Computed values

At the r2SCAN+U level, CaMnTi$_2$O$_6$ (space group P4$_2$mc) shows an elastic shear modulus of 104 GPa and a tensile modulus of 262 GPa.

At the r2SCAN+rVV10 level, La$_5$C$_2$I$_9$ (space group P$\bar{1}$) shows an elastic shear modulus of 13 GPa and a tensile modulus of 32 GPa.